With PBE+D3(BJ), we obtain for BiSbSTe$_{2}$ (C2/m) a mean atomic volume of 29.5 A^3/atom.
With MACE-MPA-0 (machine-learned potential), we obtain for the (100) surface of LaCoSi (P4/nmm) (6.0 Å film) a surface energy per unit area of 1.14 J m-2.